1. TiCo2In (Fm-3m): DFT (r2SCAN) (remark: doubtful) atomic volume 14 Å3/atom
2. CsVS2 (C2/c), -3% uniaxial strain along [010]: DFT (PBEsol) d_max from S to its first coordination shell 2.223 Å, average lateral strain 0.767 %
3. Na₂Mg₂SbAs (P4/nmm), superlattice period 2 + 2: DFT (PBEsol) (remark: doubtful) static dielectric constant κ 19
4. InAl3Sb4 (P3m1), +3% biaxial strain in the (11-20) plane, other dimensions held: hybrid DFT (HSE06) average nearest-neighbor distance 2.744 Å, minimum first-shell coordination distance d_min of In 2.810 Å, d_max from In to its first coordination shell 2.907 Å
5. CdGa₂PbAs₄ (I4̄2m): DFT-LDA modulus of rigidity (Hill average) 31.76 GPa, aggregate Young's modulus Y (VRH) 81.50 GPa, C11 90.52 GPa, C12 49.02 GPa, C13 48.05 GPa, C33 92.04 GPa
6. KNaSn₂Bi₂ (P4mm): PET-MAD-S 1.6 (machine-learned potential) bulk modulus K 18 GPa
7. BeZnTe₂ (P3m1): M05 calculated electronic band gap 3.3 eV
8. CrIr3 (R-3m): DFT (r2SCAN) DOS within ~0.4 eV of EF 0.679 states/eV per atom, spin polarization around the Fermi energy 36.68 %, maximum phonon frequency at Γ (simulation cell) 243.1 cm⁻¹
9. Sr₃Ga₃Ge₂SbO₁₄ (P321), +3% biaxial strain parallel to (0001): SevenNet-l3i5 (machine-learned potential) energy relative to the unstrained structure 11.04 meV per atom, half-trace of the in-plane stress tensor (compression negative) 4.045 GPa
10. MoNi₂ (P6/mmm): DFT (PBEsol) bulk modulus K 261 GPa
11. TlHI₂ (C2/c): DFT-LDA atomic volume 33 Å3/atom
12. GaAl5PAs5 (P3m1): optB86b-vdW (remark: doubtful: it includes the strain energy of another functional's geometry) E_f -0.5 eV atom⁻¹
13. HgCd₅S₂Te₄ (P3m1): DFT (r2SCAN) (remark: without LO-TO splitting) highest Γ-point phonon frequency 275 cm⁻¹
14. TiIr₂ (Cmmm): DFT (PBEsol) electron-phonon resistivity at 300 K 15 micro-ohm cm
15. Hf₂PtPd (Cmmm), cell parameters taken from Ti₂PtPd: DFT (r2SCAN) DOS within ~0.2 eV of EF 0.668 states/eV per atom, mean Fermi velocity ⟨vF⟩ 6.138 10⁵ m/s
16. Zr₄PdLi (P4/mmm): hybrid DFT (HSE06) E_f -0.2 eV atom⁻¹